Computed values

formula, system, theory, remark, result
SiO2/Si(001) stack stretched biaxially by 1.5%, Si atom (bonded to 2 O at 1.62 to 1.66 Å and 2 Si at 2.37 to 2.42 Å; 3.8 Å from the defect's centre; 2.1 Å into the Si from the interface) at a Si vacancy (charge -1; spin moment 1 μB; 2.1 Å into the Si from the interface) in a stack, PBEsol ΔSCF on HSE06 geometries, atoms' shifts narrowly missed their lab check; one small model of the interface; the mean of any spin-split line; atoms move off their sites; the frozen core made Si's shifts 12% too large in test molecules, core-level Si 2p binding-energy shift (relative to the same atom without the defect) 0.47 eV
4H-carborundum, "Pt_Si defect, 4H polytype, charge +2, on the Si site with 4 C at 1.89 to 1.90 Å, atom: Si with 4 C at 1.87 to 1.91 Å, 3.1 Å from the defect", HSE06 ΔSCF on r2SCAN geometries, such values missed their lab check; the frozen core may make Si's shifts 10 to 20% too large, core-level Si 2p binding-energy shift (relative to the same site in the perfect crystal) 0.81 eV; core-level Si 2p binding-energy shift (relative to the mean over Si's sites in the perfect crystal) 0.83 eV